Simulation summary

In5P4Sb (Imm2), -1.2% biaxial strain in the (100) plane
functional: DFT (PBEsol)
energy difference ΔE with respect to the unstrained lattice: 2.833 meV/atom
avg. in-plane stress (+ = tension): -1.394 GPa

hexagonal La2O3, uniaxially strained by -0.75% along [1-100]
functional: DFT-LDA
energy difference ΔE with respect to the unstrained lattice: 0.326 meV/atom
σ (uniaxial, tension positive): -0.842 GPa

BeZnGe2As4 (I-4), uniaxially strained by +0.5% along [110]
functional: DFT (PBEsol)
energy difference ΔE with respect to the unstrained lattice: 0.193 meV/atom
σ (uniaxial, tension positive): 0.590 GPa

Sn2AsS (R-3m), -3.6% uniaxial strain along [11-20], other dimensions held
functional: DFT (PBEsol)
remark: doubtful
energy difference ΔE with respect to the unstrained lattice: 8.727 meV/atom

β-Sn (I4_1/amd), uniaxially strained by -2.4% along [100]
functional: r2SCAN meta-GGA
remark: doubtful
energy difference ΔE with respect to the unstrained lattice: 1.224 meV/atom

TiAu4 (I4/m), biaxial ε∥ = +2.4%, (110) plane
functional: HSE06 hybrid DFT
energy difference ΔE with respect to the unstrained lattice: 10.50 meV/atom
avg. in-plane stress (+ = tension): 4.055 GPa

InCdGaF6 (P312), +1.2% biaxial strain in the (0001) plane
functional: DFT (PBEsol)
energy difference ΔE with respect to the unstrained lattice: 1.347 meV/atom
avg. in-plane stress (+ = tension): 1.071 GPa

K2NiF4-type Ca2SiO4, +2% biaxial strain in (100), no Poisson relaxation
functional: r2SCAN meta-GGA
energy difference ΔE with respect to the unstrained lattice: 10.25 meV/atom
avg. in-plane stress (+ = tension): 7.333 GPa

Pd3Cu5 (Cmmm), uniaxially strained by +2.4% along [001]
functional: MEAM (force field)
energy difference ΔE with respect to the unstrained lattice: 1.593 meV/atom
σ (uniaxial, tension positive): 1.760 GPa

Pb4SeTe3 (P4/mmm), -3% biaxial strain in the (110) plane
functional: r2SCAN meta-GGA
energy difference ΔE with respect to the unstrained lattice: 26.00 meV/atom
avg. in-plane stress (+ = tension): -4.501 GPa

L12 Mn3Ge, biaxial ε∥ = -1%, (001) plane
functional: LAK
remark: doubtful
energy difference ΔE with respect to the unstrained lattice: 0.431 meV/atom
avg. in-plane stress (+ = tension): -0.626 GPa

rutile TiO2 (P4_2/mnm), +1.8% shear, axes [110] and [001]
functional: r2SCAN meta-GGA
energy difference ΔE with respect to the unstrained lattice: 1.346 meV/atom
σ_shear: 2.305 GPa

PbTi2SnO6 (Amm2), +3.6% biaxial strain in the (001) plane
functional: SevenNet-0 (machine-learned potential)
energy difference ΔE with respect to the unstrained lattice: 15.20 meV/atom
avg. in-plane stress (+ = tension): 4.932 GPa

Mg2Hg2SSe3 (P3m1), -3% biaxial strain in the (10-10) plane, other dimensions held
functional: PET-OMAD-S (machine-learned potential)
energy difference ΔE with respect to the unstrained lattice: 16.76 meV/atom
avg. in-plane stress (+ = tension): -3.556 GPa

PbRuTeO6 (P312), biaxial ε∥ = +1%, (0001) plane
functional: SevenNet-0 (machine-learned potential)
energy difference ΔE with respect to the unstrained lattice: 1.458 meV/atom
avg. in-plane stress (+ = tension): 1.610 GPa

YScInN3 (P3m1), biaxial ε∥ = -3%, (0001) plane
functional: DFT-LDA
energy difference ΔE with respect to the unstrained lattice: 31.80 meV/atom
avg. in-plane stress (+ = tension): -14.39 GPa

orthorhombic ZnSiN2 (Pna2_1), +1% biaxial strain in (001), no Poisson relaxation
functional: MACE-MPA-0 (machine-learned potential)
energy difference ΔE with respect to the unstrained lattice: 3.101 meV/atom
avg. in-plane stress (+ = tension): 4.564 GPa

Hf2PtS5Se (P3m1), +2% uniaxial strain along [1-100], other dimensions held
functional: r²SCAN+D3(BJ)-ATM
energy difference ΔE with respect to the unstrained lattice: 4.290 meV/atom
σ (uniaxial, tension positive): 3.123 GPa

CsHF (C2/m), +0.75% uniaxial strain along [100]
functional: PET-OMAD-S (machine-learned potential)
energy difference ΔE with respect to the unstrained lattice: 0.146 meV/atom
σ (uniaxial, tension positive): 0.271 GPa

Si7C (Amm2), +3.38% shear, axes [100] and [001]
functional: Tersoff (force field)
energy difference ΔE with respect to the unstrained lattice: 4.613 meV/atom
σ_shear: 2.575 GPa

Ga2AlP2As (Cm), under uniaxial strain of +1.6% in the [100] direction, other dimensions fixed
functional: r2SCAN meta-GGA
energy difference ΔE with respect to the unstrained lattice: 2.683 meV/atom
σ (uniaxial, tension positive): 2.513 GPa

NiAs-type MgTe (P63/mmc), +0.5% biaxial strain in the (0001) plane
functional: PET-MAD-S 1.6 (machine-learned potential)
energy difference ΔE with respect to the unstrained lattice: 0.457 meV/atom
avg. in-plane stress (+ = tension): 0.554 GPa

PoTeSe4 (P2/m), +1.8% shear, axes [100] and [010]
functional: DFT-LDA
energy difference ΔE with respect to the unstrained lattice: 0.742 meV/atom
σ_shear: 0.488 GPa

rutile GeO2 (P42/mnm), +3% shear strain between [001] and [100]
functional: DFT (PBEsol)
energy difference ΔE with respect to the unstrained lattice: 3.740 meV/atom
σ_shear: 4.216 GPa

BaMg2Cu2 (I4/mmm), uniaxially strained by +1.5% along [001]
functional: SG4
remark: doubtful
energy difference ΔE with respect to the unstrained lattice: 0.460 meV/atom

WSTe (P-3m1), biaxial ε∥ = +0.8%, (0001) plane
functional: r²SCAN+D3(BJ)
energy difference ΔE with respect to the unstrained lattice: 1.800 meV/atom
avg. in-plane stress (+ = tension): 1.724 GPa

rhombohedral Bi2Se3, uniaxially strained by +1.2% along [11-20]
functional: DFT-LDA
energy difference ΔE with respect to the unstrained lattice: 0.816 meV/atom
σ (uniaxial, tension positive): 0.803 GPa

TiSi3C4 (P3m1), under uniaxial strain of +2.4% in the [1-100] direction, other dimensions fixed
functional: GAM
energy difference ΔE with respect to the unstrained lattice: 7.597 meV/atom
σ (uniaxial, tension positive): 9.551 GPa

Ga2AlBP4 (Amm2), uniaxially strained by -3% along [010]
functional: MACE-MPA-0 (machine-learned potential)
energy difference ΔE with respect to the unstrained lattice: 6.856 meV/atom
σ (uniaxial, tension positive): -3.956 GPa

B2 CoGa, uniaxially strained by +1% along [001]
functional: SG4
energy difference ΔE with respect to the unstrained lattice: 0.331 meV/atom
σ (uniaxial, tension positive): 0.792 GPa

spinel CdIn2O4, uniaxially strained by +1% along [001]
functional: PET-OMat-S (machine-learned potential)
energy difference ΔE with respect to the unstrained lattice: 0.338 meV/atom
σ (uniaxial, tension positive): 0.685 GPa

MnIr2 (Cmmm), +3.6% uniaxial strain along [010], other dimensions held
functional: DFT (PBEsol)
remark: doubtful: two programs disagree under PBEsol
energy difference ΔE with respect to the unstrained lattice: 16.37 meV/atom
σ (uniaxial, tension positive): 12.13 GPa